Computed values

PBEsol on r2SCAN+rVV10 geometries predicts that a (110) superlattice of perovskite CaTiO3 and CaZrO3 (1 and 1 cation planes in turn, stress-free, space group P21/c, pseudocubic axes a ≤ b) (remark: not checked against measurements) has a mean Born effective charge of Ca along a of 2.47 e, a mean Born effective charge of Ca along b of 2.41 e, a mean Born effective charge of Ca along c of 2.43 e, a mean Born effective charge of Zr along a of 6.14 e, a mean Born effective charge of Zr along b of 6.26 e and a mean Born effective charge of Zr along c of 5.79 e.